Simulation summary

Q: What does optB88-vdW//rev-vdW-DF2 give for the Co(CO)3* fragmentation step giving Co(CO)2* + CO* on a CoSi2(110) slab with an Co/Si mixed termination (remark: the same calculation in rev-vdW-DF2 missed its lab check)?
A: The E_a from the adsorbed reactant is 0.28 eV.

Q: What does RPBE on rescaled r²SCAN geometries give for an unsupported Ø 0.47 nm nanowire with [001] axial orientation, made of RhSi (rhodium silicide) (Pnma) (modeled as a periodic Rh4Si4 cell of 8 atoms) (remark: partly reconstructed from the ideal cut)?
A: The broadened density of states at the Fermi level (E_F in the band gap) is 0.0254 states/(eV atom).

Task: estimate the r²SCAN+rVV10//rev-vdW-DF2 result for the reaction Ru(EtCp)(dmpd)* → Ru(dmpd)* + (EtCp)* on Ru(0001) (dmpd: 2,4-dimethylpentadienyl) (remark: the same calculation in rev-vdW-DF2 missed its lab check; an adsorbed state has a lower form, perhaps behind a barrier; a lower path, on which other bonds change too, may exist; DFT didn't follow the whole path; the saddle is mainly another motion than the bond's breaking).
Answer: E_a from the adsorbed reactant 0.99 eV

Task: estimate the one-shot HSE06 on r²SCAN+rVV10 orbitals and geometries result for a free-standing cubic (P-43m) HfO2(111) slab with 5 cation layers (at +1.5% biaxial strain, bare, held to its symmetry) (remark: this method missed its lab check; keeps its phase only while its symmetry is held; the k-mesh can miss a band edge).
Answer: depth of the bulk valence band maximum below the vacuum level of the positive polar face 8.29 eV and ionisation energy from the bulk band edge (polarisation's negative face) 8.25 eV

Task: estimate the r²SCAN+rVV10 result for SiMe2(NMe2)2 adsorbed on α-cristobalite SiO2(101) with 4.9 single silanols per nm² (intact molecule, surface coverage 0.61 nm^-2).
Answer: total Bader charge summed over the adsorbate atoms, net of nuclear charge 0.15 e and adsorption-induced vacuum level shift -0.59 eV

Task: estimate the PBE0-D3(BJ)//ωB97X-D3(BJ) result for the gas-phase dissociative ionization e⁻ + MeOH → OCH3⁺ (rearranged) + H + 2 e⁻ (parent molecule: methanol).
Answer: thermochemical reaction threshold ΔE(0 K) 11.56 eV

Q: What does detailed balance with unit sticking on optB88-vdW//rev-vdW-DF2 give for CHD* on Rh(211) (chd: 1,3-cyclohexadiene) (remark: the same calculation in rev-vdW-DF2 missed its lab check on binding energies)?
A: The desorption rate constant at 200 °C, log10(k/s⁻¹) is -12.4, the desorption rate constant at 300 °C, log10(k/s⁻¹) is -7.2 and the desorption rate constant at 400 °C, log10(k/s⁻¹) is -3.5.

Task: estimate the r²SCAN+rVV10 result for tetragonal HfO2:Ce (P42/nmc, Ce at 25% of cations) (fully relaxed Hf24Ce8O64 supercell, one special quasi-random structure) (remark: the tetragonal cell is distorted, and is tetragonal only on average; the cell is held, and may deform if free).
Answer: average transverse effective charge Z*_T of Ce 5.43 e, average transverse effective charge Z*_T of Hf 5.37 e and average transverse effective charge Z*_T of O -2.69 e

Task: estimate the r²SCAN + harmonic transition-state theory result for N_{i} diffusion in W (tungsten) (Im-3m) (remark: this method missed its lab check on diffusivities).
Answer: log₁₀ D (D in m²/s) at 100 °C -18.3, log₁₀ D (D in m²/s) at 400 °C -13.2, log₁₀ D (D in m²/s) at 800 °C -10.9, activation energy for diffusion from the Arrhenius slope at 400 °C 0.85 eV and base-10 logarithm of the Arrhenius prefactor for diffusion in m²/s at 400 °C -6.9

Task: estimate the DFT (PBEsol) result for perovskite-phase CaTiO3 ((111) film at 0% biaxial strain, space group Pmn21, pseudocubic axes a ≤ b ≤ c) (remark: not checked against measurements; functionals disagree on whether it's polar).
Answer: average Ti polar off-centering along a 0.000 angstrom, mean Ti polar displacement along the b axis 0.037 angstrom and mean Ti polar displacement along the c axis 0.037 angstrom

Task: estimate the rev-vdW-DF2//PBE0-D3(BJ) result for the gas-phase reaction ZnI2 → ZnI + I.
Answer: Δ_rH(298 K) 289.0 kJ mol⁻¹

Q: What does r²SCAN+rVV10 give for the band of the Ge-H stretch of GeH2 bonded to two Si (the lower in wavenumber of 2 such; one mode per cell) at the reacting site before the step H* + H* → H2(g) (with one atom from each of two neighbouring top atoms that aren't dimerised (SiH-H and GeH-H); each site atom also has an outer H) on H/Si(001)-(2×1) (simulation cell of 2.4 nm²)?
A: The mean length of the bonds involved in the stretch is 1.538 angstrom and the longitudinal Cartesian force constant between the bonded atoms is 14.9 eV/Å².